CsKPtCl3Br3 (space group #160), (11-20) slab, 3.7 Å thick layer by HSEsol → VBM depth below vacuum 7.4 eV
In2Si2O7 (space group #12), (110) slab, 10.4 Å thick layer by PBE → VBM depth below vacuum 7.3 eV